Computed values

| Crystal | Symmetry | Functional | Result |
|---|---|---|---|
| Ir2La2O7 | Fd-3m | r²SCAN | volume 13.1 Å³/atom |
| AuIrTe4 | P2/m | r²SCANh | formation energy -0.29 eV/atom |